CaSn2ZnSe4 (space group P4mm), at 4 GPa by WC => density of states within about 0.2 eV of the Fermi energy 0.216 states/eV per atom
palladium disulfide (space group P-3m1) by SCAN => density of states within about 0.2 eV of the Fermi energy 0.261 states/eV per atom
TaW6 intermetallic (space group C2/m), biaxial ε∥ = -1.2%, (001) plane by AM05 (remark: doubtful: the k-mesh, or the interpolation on it, may be too coarse) => density of states within about 0.2 eV of the Fermi energy 0.397 states/eV per atom
dimolybdenum nitride (space group R-3m) by LAK => density of states within about 0.2 eV of the Fermi energy 0.540 states/eV per atom, average electron speed at the Fermi level 3.843 10⁵ m/s
Ag7In3 (space group P3m1), -2.25% biaxial strain in the (0001) plane by LDA => density of states within about 0.2 eV of the Fermi energy 0.296 states/eV per atom, mean in-plane normal stress in the tension-positive convention -4.894 GPa
cubic Laves phase LuFe2, treated as non-magnetic by LDA (VWN) => density of states within about 0.2 eV of the Fermi energy 2.151 states/eV per atom
zinc tin sulfide ZnSnS2 (space group P4mm) by LDA (remark: doubtful) => density of states within about 0.2 eV of the Fermi energy 0.208 states/eV per atom
TiRuNiSi2 (space group I-4m2) by PBE => density of states within about 0.2 eV of the Fermi energy 0.605 states/eV per atom, free-carrier plasma energy averaged over all directions 4.166 eV, Drude plasma frequency for light polarized in the basal plane 3.613 eV, c-axis Drude plasma frequency 5.095 eV, orientationally averaged ρλ figure of merit 11.58 10⁻¹⁶ Ω m², ρλ figure of merit for basal-plane transport 14.60 10⁻¹⁶ Ω m²
hafnium titanium germanide HfTiGe2 (space group Cmmm) by PBEsol => density of states within about 0.2 eV of the Fermi energy 0.511 states/eV per atom, average electron speed at the Fermi level 3.648 10⁵ m/s
Na3SbAs2Cl2 (space group Fmm2), at 1.5 GPa by LDA => density of states within about 0.2 eV of the Fermi energy 0.354 states/eV per atom
CuZr intermetallic (space group Cm) by PBE => density of states within about 0.2 eV of the Fermi energy 1.039 states/eV per atom
Mn2Ni3Au3 (space group P-4m2) by PBEsol (remark: doubtful) => density of states within about 0.2 eV of the Fermi energy 0.320 states/eV per atom, spin polarization P close to the Fermi level 30.74 %